{"formula": "tetragonal CuMg30TiO32", "sg": "P4/mmm", "xc": "r2SCAN+U", "splitting between the top valence band and the next same-spin band [eV]": 0.21, "magnitude of the VBM offset between spin channels [eV]": 0.01}
{"formula": "orthorhombic La2PdPt", "sg": "Amm2", "xc": "r²SCAN", "reflection dip wavelength λ_dip [nm]": 510, "reflectivity at the bottom of the spectral dip [%]": 40}
{"formula": "HfNb2Ir", "sg": "F-43m", "xc": "r²SCAN", "N(E_F) with SOC [per eV per atom]": 0.72, "spin-orbit-corrected cohesive energy E_coh [eV atom⁻¹]": 6.74}
{"formula": "Sc4Cu3Ag", "sg": "P4/mmm", "xc": "r²SCAN", "interband contribution to ε_2 at 3 eV": 8.2, "interband contribution to ε_2 at 5 eV": 7.7}